Computed values

α-cristobalite SiO2(101) with a single-silanol surface concentration of 4.9 × 10¹⁴ cm⁻², reaction O-GeH3* + H2O → O-GeH2(OH)* + H2 (co-reactant's ligand exchange; following O-H* + Ge2H6 → O-GeH3* + GeH4; the grafted Ge is bonded to one O of the surface; GeH3 = germyl), 1.63 nm² cell by transition-state theory on HSE06-D3(BJ)//r²SCAN+rVV10 with a CCSD(T) cluster correction (remark: r2SCAN+rVV10 missed its lab check on barriers) → log10(k/s⁻¹) from the adsorbed state at 300 °C -7.8, log10(k/s⁻¹) from the adsorbed state at 400 °C -5.1